Calculated properties

Crystal & Symmetry & System & Theory & Remark & Formation enthalpy [eV] \\
\hline
TiW2B6 & R-3m & neutral W vacancy, 36-atom cell, from the pure elements & PET-OMAD-S (machine-learned potential) & - & -0.26 \\
Al5P3Sb2 & R3m & neutral Sb vacancy (site 1 of 2), 40-atom cell, from the pure elements & WC & doubtful: it includes the strain energy of another functional's geometry & 2.83 \\
InGaAl2P4 & R3m & neutral point defect Ga_{P} (next to 3 Al and 1 Ga), 32-site supercell, all Δμ = 0 relative to the elemental phases & SevenNet-l3i5 (machine-learned potential) & - & 2.21 \\
L11 PtCu & R-3m & neutral point defect Pt_{Cu}, 32-site supercell, μ_Pt at the Pt-rich limit & PBE & - & 0.04 \\
ordered Si0.5Ge2.5N4 & Pm & neutral point defect V_{Ge} (site 1 of 5), 28-site supercell, all Δμ = 0 relative to the elemental phases & PBEsol & - & 9.40 \\
ordered ZnS0.75Se0.25 & P3m1 & neutral point defect V_{S} (site 3 of 3), 32-site supercell, all Δμ = 0 relative to the elemental phases & MACE-MPA-0 (machine-learned potential) & - & 3.94 \\
ordered Sn0.5Ge0.25Si0.25 & P3m1 & neutral point defect V_{Sn} (site 3 of 4), 32-site supercell, all Δμ = 0 relative to the elemental phases & PBEsol & - & 2.49 \\
ordered PtGe0.375Si0.625 & Cm & neutral point defect Pt_{Ge} (site 2 of 3), 32-site supercell, all Δμ = 0 relative to the elemental phases & PET-OMAD-S (machine-learned potential) & - & 1.06 \\
InAlO3 & P1 & neutral point defect In_{Al} (4-fold site), 30-site supercell, all Δμ = 0 relative to the elemental phases & PBE & - & 3.59 \\
spinel zinc rhodium oxide & - & neutral point defect Rh_{Zn}, 56-site supercell, all Δμ = 0 relative to the elemental phases & SevenNet-l3i5 (machine-learned potential) & - & 3.32 \\
Ga3Al2AsSb4 & Imm2 & neutral point defect V_{Sb} (site 1 of 4), 50-site supercell, all Δμ = 0 relative to the elemental phases & PBEsol & - & 2.85 \\
MgCdZnO3 & P-3m1 & neutral point defect V_{O} (next to 6 Mg), 48-site supercell, all Δμ = 0 relative to the elemental phases & SevenNet-l3i5 (machine-learned potential) & - & 5.51 \\
Na3Cl2Br & P-6m2 & neutral Na vacancy (next to 6 Cl), 24-atom cell, from the pure elements & r2SCAN & doubtful: it includes the strain energy of another functional's geometry & 4.69 \\
ordered Ge0.875Sn0.125 & Pmn2_1 & neutral point defect Ge_{Sn}, 32-site supercell, μ_Ge at the Ge-rich limit & r2SCAN & - & 0.29 \\
ordered W0.75Mo0.25N & P3m1 & neutral point defect B_{i}, 32-site supercell, all Δμ = 0 relative to the elemental phases & WC & doubtful: it includes the strain energy of another functional's geometry & 0.24 \\
Sn3STe2 & P-3m1 & neutral Te-on-S antisite, 24-atom cell, from the pure elements & r2SCAN & - & 0.43 \\